formula & case & theory & remark & result \\
\hline
clean Ge(111)-(2×2) with adatoms & reaction Ga(CH3)3(g) → Ga(CH3)2* + CH3* (dissociative adsorption; Ga(CH3)2 goes to the Ge rest atom and CH3 to the Ge adatom) at an adatom and the nearest rest atom (bare Ge and bare Ge), in-plane supercell area 1.66 nm² & transition-state theory on HSE06-D3(BJ)//r2SCAN+rVV10 & r2SCAN+rVV10 missed its lab check on barriers & log10 k (s⁻¹) for barrier crossing from the adsorbed state, 300 °C 9.9; log10 k (s⁻¹) for barrier crossing from the adsorbed state, 400 °C 10.3; log10 k (s⁻¹) for barrier crossing from the adsorbed state, 500 °C 10.7 \\
OH-terminated α-cristobalite SiO$_2$(101) with 4.9 OH nm⁻² as single silanols & reaction O-H* + BH3 → O-BH2* + H2 (first ligand exchange), A$_{cell}$ = 1.63 nm² & transition-state theory on r2SCAN+rVV10 & this method missed its lab check on barriers & log10 k for the surface reaction of the adsorbed reactant (k in s⁻¹, 300 °C) 4.9; log10 k for the surface reaction of the adsorbed reactant (k in s⁻¹, 400 °C) 5.9 \\
β-Si3N4(0001) with 6.0 NH2 and 6.0 NH per nm² & reaction N-SiH2(NMe2)* + NH3 → N-SiH2(NH2)* + HNMe2 (co-reactant's ligand exchange; following N-H* + SiH2(NMe2)2 → N-SiH2(NMe2)* + HNMe2; the grafted Si is bonded to one NH of the surface), 1.50 nm² cell & transition-state theory on HSE06-D3(BJ)//r2SCAN+rVV10 with a ωB97M-V cluster correction & r2SCAN+rVV10 missed its lab check on barriers & log10 k for the surface reaction of the adsorbed reactant (k in s⁻¹, 300 °C) -3.1; log10 k for the surface reaction of the adsorbed reactant (k in s⁻¹, 400 °C) -1.2 \\
Si(100)-(2×1) surface with one NH$_2$ and one H per dimer (all NH$_2$ on the same side of the dimer row) & etch step (*Si)2(*SiH)Si(NH2) + HF(g) + H2O(g) → (*Si)2SiF(NH2) + *SiH2 + H2O(g) (HF breaking the Si-Si dimer bond, with H2O as the proton's relay), A$_{cell}$ = 1.18 nm² & transition-state theory on rev-vdW-DF2//r2SCAN+rVV10 & r2SCAN+rVV10 missed its lab check on barriers & log₁₀ of the surface reaction rate constant k (s⁻¹) from the adsorbed state at 25 °C -19.0; log₁₀ of the surface reaction rate constant k (s⁻¹) from the adsorbed state at 250 °C -5.3; log₁₀ of the surface reaction rate constant k (s⁻¹) from the adsorbed state at 600 °C 2.1 \\